DFT results

formula & system & method & remark & result \\
\hline
vitreous MgAl₂O₄ & reaction Al-O + H2O → Al-OH + H-O of one molecule with one Al-O bond, for a representative 1.82 Å bond between the Al under attack (bound to 5 O) and the leaving-group O (bound to 2 Al and 1 Mg, at 98° and 116° to the bond) & PBE0-D3(BJ) on r²SCAN+rVV10 geometries & a learned potential made the glass; the molecule falls apart with no barrier & calculated supercell band gap at Γ in the product state 6.00 eV \\
gaseous ZnCl2(NH3) & name: amminedichlorozinc & ωB97M-V without VV10//ωB97X-D3(BJ) & - & μ 6.17 D \\
bare Ru(0001) & F atom (bonded to 2 Ru of the surface) of reacted NF3 (split into N (on Ru) and 3 × F (on Ru)), coverage 0.99 per nm² & RPBE ΔSCF on r²SCAN+rVV10 geometries & not checked against measurements; other products may be lower & F 1s BE shift (after adding the work function of the surface without adsorbates, reference: F attached to N in NF₃ vapor) -6.90 eV \\
Mo in place of one Si atom 4.5 Å below the Si-terminated hexagonal MoSi2(10-11) surface & - & r²SCAN+rVV10 on rescaled rev-vdW-DF2 geometries & the same calculation in rev-vdW-DF2 missed its lab check on pure metals & energy to replace one silicon atom with molybdenum using the elemental solids as reservoirs 2.44 eV \\
the gas-phase ion-pair formation e⁻ + InMe(dmp) → InMe⁻ + dmp⁺ (rearranged) + e⁻ & dmp: 3-dimethylaminopropyl & ωB97M-V//ωB97X-D3(BJ) & not checked against measurements & 0 K thermochemical threshold energy 6.38 eV \\
GaH₂(NH₃) → GaH(NH₃) + H (gas phase) & - & B2GP-PLYP-D3(BJ)//ωB97X-D3(BJ) & not checked against measurements & dissociation energy at 0 K 1.93 eV \\
monoclinic P21/c HfO₂ with uncompensated V_O on 1.56% of the O sites & in its most stable orientation for a coherent match to the (111) plane of the polar polymorph under +2% biaxial strain, Hf₃₂O₆₃ supercell & r²SCAN+rVV10 & not checked against measurements & energy above the polar Pca2_1 film -11.7 meV per formula unit \\
amorphous InGaZnO_x (In/Ga/Zn molar ratio 1/2/1) & O atom (bonded to 2 Ga and 1 Zn; 3.70 Å from the defect) at interstitial H (charge -1; as H on metal; nearest metals In at 1.8 Å, In at 2.6 Å, In at 3.2 Å, In at 3.4 Å and Ga at 3.4 Å) & HSE06 on r²SCAN geometries & such values missed their lab check; a learned potential made the glass; usually not the lowest form at this charge; the sign means little, as η is near 1 & ¹⁷O quadrupole coupling constant (C_Q) -5.31 MHz \\
single W adatom at a type-A step edge (square microfacet) of Pt(111) & - & DFT-PBEsol & the same calculation in r2SCAN+rVV10 missed its lab check on barriers; the adatom is metastable, as it's lower once it enters or rearranges the surface & terrace hopping barrier, upper terrace 0.221 eV; Ea for hopping along the step foot 1.185 eV; barrier for adatom descent by rolling over the step edge, from the upper-edge site 1.458 eV; step-edge (Ehrlich–Schwoebel) barrier for interlayer hopping, descent saddle minus terrace saddle 1.009 eV; energy barrier for an adatom at the upper step edge to descend by exchange with a step-edge atom 0.075 eV; ES barrier for descent by exchange, E_saddle(step) − E_saddle(terrace) -0.375 eV \\
zinc oxide & Mg–Si complex (MgZn–SiZn), charge +2, atom: Mg with 4 O at 1.94 to 2.06 Å, part of the defect & r²SCAN ΔSCF & such values missed their lab check, which had only other elements; the frozen core may make Mg's shifts 10 to 20% too large & Mg 2p XPS chemical shift vs. Mg on the Zn site (q = 0) 1.16 eV; initial-state Mg 2p binding-energy shift with respect to the Mg_Zn defect with charge 0 1.11 eV; core-hole screening contribution to the Mg 2p binding-energy shift with respect to substitutional Mg_Zn with charge 0 0.05 eV \\
ZnF2(110) & reaction Zn* + F* + HCOOH(g) → Zn(HCOO)* + HF(g) at a top Zn atom (originally bonded to 5 F), 1.65 nm² cell & rev-vdW-DF2//r²SCAN+rVV10 & not checked against measurements & reaction energy of the ligand uptake step -0.49 eV \\
gaseous OsO3F2⁺ & doublet, cation of: difluorotrioxoosmium & ωB97X-D3(BJ) & - & max. bond angle F-Os-O 147 °; smallest angle subtended at osmium by two bonded oxygen atoms 87 °; maximum O–Os–O valence angle 107 ° \\
non-crystalline In-Zn oxide of metal composition In:Zn = 1:2 & O atom (bonded to 1 In and 3 Zn; 3.72 Å from the defect) at an O vacancy (charge +2; the missing O was bonded to 3 In and 1 Zn; nearest metals In at 2.3 Å, Zn at 2.5 Å, In at 2.7 Å, In at 3.2 Å and In at 3.3 Å) & LAK on r²SCAN geometries & such values missed their lab check; a learned potential made the glass; the sign means little, as η is near 1 & ¹⁷O quadrupole coupling constant (C_Q) 2.28 MHz \\
bare (111) face of copper & bis(ethylcyclopentadienyl)ruthenium adsorbed on a full inhibitor layer of iodoethane (bound by EtI → C2H5* + I*; 2.7 per nm²), in-plane cell area 1.48 nm² & transition-state theory on rev-vdW-DF2//r²SCAN+rVV10 & not checked against measurements; with estimated vibrations & common logarithm of k_des in s⁻¹ for the molecularly adsorbed species leaving intact at 150 °C 11.9 \\
6L-WSe₂ in the AbA-BcB-AbA-BcB-AbA-BcB configuration & bottom-up stacking notation, uppercase anions & r²SCAN+rVV10 & not checked against measurements & CBM weight on layer 5 from the bottom 20 %; CBM weight on layer 6 from the bottom 6 % \\
hydroxylated (1̄11) surface of monoclinic ZrO₂ with 4.5 bridging OH groups per nm² & Hf atom (in C7H12HfNO; bonded to O, N and 5 C, and to 2 O of the surface) of the adsorbed product of the step O-Hf(C5H5)(NMe2)2* + H2O → O-Hf(C5H5)(NMe2)(OH)* + HNMe2 (earlier: HfCp(NMe2)3 binds at O-H and loses NMe2 as HNMe2), coverage 0.75 × 10¹⁴ cm⁻² & r²SCAN ΔSCF on r²SCAN+rVV10 geometries & not checked against measurements; the product may have lower forms; less sure for a transition metal in a compound & binding-energy shift of the Hf 4f7/2 photoemission line relative to the Hf site bonded to 3 N and 5 C in the gas-phase HfCp(NMe2)3 precursor 0.36 eV; initial-state part of the Hf 4f7/2 shift (relative to Hf bonded to 3 N and 5 C in gaseous HfCp(NMe2)3) 1.18 eV; final-state (screening) part of the Hf 4f7/2 shift (relative to Hf bonded to 3 N and 5 C in gaseous HfCp(NMe2)3) -0.82 eV \\
Si(111), with one H on each top Si atom & etch step (*Si)GeHF2 + HF(g) + H2O(g) → *SiH + GeHF3(g) + H2O(g) (HF breaking the last Ge-Si back bond, with H2O as the proton's relay), 1.15 nm² cell & transition-state theory on HSE06-D3(BJ)//r²SCAN+rVV10 with a ωB97M-V cluster correction & r2SCAN+rVV10 missed its lab check on barriers & log10(k/s⁻¹) for barrier crossing from the adsorbed state at 25 °C -22.0; log10(k/s⁻¹) for barrier crossing from the adsorbed state at 250 °C -7.8; log10(k/s⁻¹) for barrier crossing from the adsorbed state at 600 °C -0.2 \\
NH₂/NH-terminated β-Si₃N₄(0001) (6.0 NH₂ nm⁻², 6.0 NH nm⁻²) & band of the rock of NH2 bonded to Si (one mode per cell) at the reacting site after the step N-MoCl4* + NH3 → N-MoCl3(NH2)* + HCl (earlier: MoCl5 binds at N-H and loses Cl as HCl; one surface proton had also moved), 1.5 nm² per periodic cell & r²SCAN+rVV10 & not checked against measurements; the product may have lower forms; less sure, as it couples to atoms that were held & integrated IR absorption intensity per cell, polarised along the surface normal 0.3 km/mol \\
a-Al₂O₃ (7.2 OH/nm²) & reaction O-H* + Ru(EtCp)2 → O-Ru(EtCp)* + EtCpH (Ru(EtCp)2 = bis(ethylcyclopentadienyl)ruthenium) at a full inhibitor layer of acetylacetone (enol) (bound by Hacac + OH* → C5H7O2* + H2O; 3.6 per nm²), less one molecule per cell,, lateral cell area 1.11 nm², under 10 Pa of gas & transition-state theory on r²SCAN+rVV10 & not checked against measurements; one patch of a glass that a learned potential made; the separated products may be too high; the slab has a lower form; with estimated vibrations & activation energy from the local Arrhenius slope for gaseous product desorption at 250 °C 0.84 eV; log10 A (s⁻¹) for desorption of the gaseous product at 250 °C 20.2; log10 k_des (k_des in s⁻¹) for the gaseous product at 250 °C 12.1 \\
dissociative electron attachment to gas-phase IrBr₂ yielding Br⁻ and IrBr & - & PBE0-D3(BJ)//ωB97X-D3(BJ) & not checked against measurements & 0 K thermochemical threshold energy 0.23 eV \\
monoclinic hafnium oxide & S–N complex (S(O)–Nᵢ), charge -3, on the O site with 3 Hf at 2.04 to 2.14 Å, atom: S with 3 Hf at 2.32 to 2.51 Å and 6 O at 2.66 to 2.95 Å, part of the defect & r²SCAN ΔSCF & such values missed their lab check, which had only other elements & S 2p XPS chemical shift vs. S on the O site (q = 0) -0.71 eV; initial-state S 2p binding-energy shift with respect to the S_O defect with charge 0 -0.70 eV; core-hole screening contribution to the S 2p binding-energy shift with respect to substitutional S_O with charge 0 -0.01 eV \\
bare amorphous InGaZnO4 & surface In atom (bonded to 3 O, and to C of the adsorbate; 0.5 Å below the adsorbate-free surface's top heavy atom) beside reacted (3-dimethylaminopropyl)dimethylindium (split into C6H15InN (on O) and CH3 (on In)), coverage 0.86 per nm² & r²SCAN ΔSCF on r²SCAN+rVV10 geometries & its lab check passed, but had no case like this; one small patch, and a learned potential made the glass; other products may be lower & In 3d5/2 binding energy shift relative to the substrate peak -0.44 eV; initial-state term of ΔEB(In 3d5/2) relative to the substrate line -0.50 eV; ΔBE_final(In 3d5/2) vs. substrate peak 0.06 eV \\
gas-phase reaction MoMe6 → MoMe5 + Me & - & r²SCAN-D4//PBE0-D3(BJ) & - & BDE_298 89.8 kJ/mol \\
BOH(ads) → OH(ads) + B(ads) on the Mo(110) surface & - & optB88-vdW//rev-vdW-DF2 & the same calculation in rev-vdW-DF2 missed its lab check & activation energy from the adsorbed reactant 1.39 eV \\